With phonons at Γ and the response to a field (r2SCAN+rVV10), we obtain for chalcopyrite AgGaSe2 (I-42d) a static permittivity, as AMSET was given it of 10.4 and a polar phonon's effective energy of 24 meV.